DFT results

Formula & Space group & Method & Result \\
\hline
FeNiGe4 & Cmmm & vdW-DF2 & calculated band gap E$_{g}$ 0.00 eV \\
RuNi3Si2 & Pmc21 & PET-OMat-S (machine-learned potential) & bulk modulus K 210 GPa \\